At the SevenNet-l3i5+D3(BJ) (machine-learned potential) level, BaCaLaNbO6 (Cm, monoclinic) (remark: doubtful: the cell and its end members may not have kept one structure) shows an energy of mixing from Ba2LaNbO6 and Ca2LaNbO6 in the C2/m structure of 13.51 meV/atom.